DFT results

Within r2SCAN meta-GGA, Au6InGe2 [C2/m] is found to have a field gradient's asymmetry (Ge) of 0.03.